First-principles data

We ran PW91 on Pd2Zn in Cmcm (at 8 GPa) and found that its density of states within about 0.2 eV of the Fermi level is 0.401 states/eV per atom.
When an ultrathin sheet of CuAlPBr (biaxially strained in plane by +1%) is calculated with DFT-PBE, the density of states within about 0.2 eV of the Fermi level is 0.515 states/eV per atom, the energy relative to the unstrained cell is 1.165 meV/atom and the mean in-plane stress, positive in tension is 0.627 N/m.
When CrVTe4 in #10 (sheared by +1.8% between the [010] and [001] axes) is calculated with rev-vdW-DF2, the density of states within about 0.2 eV of the Fermi level is 0.739 states/eV per atom, the spin polarisation near the Fermi level is 67.80 %, the largest spin moment on one atom is 2.682 μB, the energy relative to the unstrained cell is 0.657 meV/atom and the shear stress is 0.447 GPa.
When VFeNiGe in F-43m is calculated with DFT (LDA), the density of states within about 0.2 eV of the Fermi level is 1.389 states/eV per atom, the mean Fermi velocity is 1.388 10⁵ m/s, the spin polarisation near the Fermi level is -34.65 % and the largest spin moment on one atom is 0.569 μB.
When B2 NiAl (external pressure of 8 GPa) is calculated with DFT-PBE, the density of states within about 0.2 eV of the Fermi level is 0.394 states/eV per atom and the mean Fermi velocity is 7.575 10⁵ m/s.
We ran DFT-PBEsol on A15 V3Si in Pm-3n (on the lattice of V3Ge) (remark: doubtful: the average over energy may be far from the value at the Fermi level itself, and can even change the other way) and found that its density of states within about 0.2 eV of the Fermi level is 1.552 states/eV per atom.
We ran PBE+D3(BJ) on SnTiS3Se in P3m1 (at 6 GPa) and found that its density of states within about 0.2 eV of the Fermi level is 0.430 states/eV per atom.
When Pd in Fm-3m is calculated with PBE+SOC, the density of states within about 0.2 eV of the Fermi level is 2.162 states/eV per atom and the mean Fermi velocity is 2.720 10⁵ m/s.
We ran PW91 on Cu2CoMnO4 in I-4m2 and found that its density of states within about 0.2 eV of the Fermi level is 0.793 states/eV per atom, its spin polarisation near the Fermi level is -23.96 % and its largest spin moment on one atom is 3.787 μB.
We ran DFT-PBEsol on ordered Hf0.5Zr0.5N in #12 (+0.8% biaxial strain parallel to (010)) and found that its density of states within about 0.2 eV of the Fermi level is 0.314 states/eV per atom, its energy relative to the unstrained cell is 2.373 meV/atom and its mean in-plane stress, positive in tension is 4.273 GPa.
When trigonal BaSi2 (external pressure of 1 GPa) is calculated with DFT-r2SCAN, the density of states within about 0.2 eV of the Fermi level is 0.344 states/eV per atom.
We ran optB88-vdW on ordered HfSe0.5Te1.5 in #156 and found that its density of states within about 0.2 eV of the Fermi level is 0.224 states/eV per atom.